AlGaIr₂ (No. 123) by PBEsol → density of electronic states g(E) within roughly 0.2 eV on either side of the Fermi level 0.415 states/eV per atom, Fermi velocity averaged over the Fermi surface 3.260 10⁵ m/s, Hill-averaged shear modulus GH 66.90 GPa, polycrystalline Young's modulus (Hill) 184.2 GPa, C11 290.6 GPa, C12 231.1 GPa
SrBaTe₂ (No. 123), at 2 GPa by PBEsol → V/N 37.2 Å³/atom
SnPtGe (F-43m) by r2SCAN → ΔHf -0.32 eV/atom
Ti₃ZrGe₂ (No. 107) by r²SCAN+SOC → density of electronic states g(E) within roughly 0.2 eV on either side of the Fermi level 0.954 states/eV per atom
AuLaSO₂ (No. 4), -3.6% biaxial strain in the (001) plane by PBEsol → V/N 18.9 Å³/atom
Hg₂SbI₂ (No. 2) by PET-OMat-S+D3(BJ) (machine-learned potential) → lowest ω_opt(Γ) (< 0 if imaginary) 23.55 cm⁻¹
Sn₂F₃Cl (No. 63) by HSE06 → theoretical minimum vertical band gap 4.042 eV
Y3AlN4 (R3m) by WC → V/N 16.1 Å³/atom